B2NP(100) surface in Pmn2_1, 7.2 Å thick layer; DFT-PBEsol; E_vac − E_CBM: 4.12 eV
SnYCsCl6(11-20) surface in P312, 10.8 Å thick layer; DFT-PBEsol; E_vac − E_CBM: 2.72 eV
Zn2GeTe4 in I-42m, (101) surface, 21.3 Å film; DFT-HSE06; E_vac − E_CBM: 4.14 eV
CaSr4S5(100) surface in I4/mmm, 6.3 Å thick layer; HISS; E_vac − E_CBM: 2.08 eV
Sr2NF in Fd-3m, (001) surface, 10.6 Å film; DFT-HSE06; E_vac − E_CBM: 1.27 eV
CdCu2GeS3Te(010) surface in Cm, 11.9 Å thick layer; DFT-PBEsol; E_vac − E_CBM: 4.54 eV
MoCu2Se4 in P-42m, freestanding sheet, 1 layer thick; HSEsol; E_vac − E_CBM: 4.22 eV
InCrS3, Cl substituting for S (next to 1 Cr and 2 In) in a sheet, 1 in 12; MS0 (remark: doubtful); E_vac − E_CBM: 4.49 eV
Mg2C3(010) surface in C2/m, 14.0 Å thick layer; DFT-r2SCAN; E_vac − E_CBM: 2.18 eV
CaP4(010) surface in P2_1/c, 12.9 Å thick layer; HISS; E_vac − E_CBM: 3.42 eV
AuCuCs2I6(100) surface in I4/mmm, 4.0 Å thick layer; DFT-r2SCAN; E_vac − E_CBM: 5.02 eV
HgIn4P4S in R3m, (11-20) surface, 8.3 Å film; DFT-r2SCAN; E_vac − E_CBM: 3.96 eV
GdRbTe4(100) surface in P4/nbm, 10.1 Å thick layer; DFT-PBEsol; E_vac − E_CBM: 3.90 eV
CaLaAgTe3 in P21/m, (010) surface, 10.8 Å film; DFT-PBEsol; E_vac − E_CBM: 4.00 eV
Ga3In2P4As(010) surface in Cm, 8.0 Å thick layer; DFT (LDA); E_vac − E_CBM: 4.25 eV
GaInTe(11-20) surface in P3m1, 4.2 Å thick layer; DFT-HSE06; E_vac − E_CBM: 3.73 eV